At the DFT-r2SCAN level, an O atom (bonded to 3 Ga; 2.37 Å from the defect) at an O vacancy (charge 0; the missing O was bonded to 3 Ga; nearest metals Ga at 1.4 Å, Ga at 1.6 Å, Ga at 2.3 Å, In at 3.2 Å and In at 3.7 Å) in amorphous In-Ga oxide (In:Ga = 1:2) (remark: such values missed their lab check; a learned potential made the glass; includes a lasting rearrangement of the glass) shows a nuclear quadrupole coupling constant C_Q of ¹⁷O of 5.44 MHz and an asymmetry parameter η of the electric field gradient tensor of 0.49.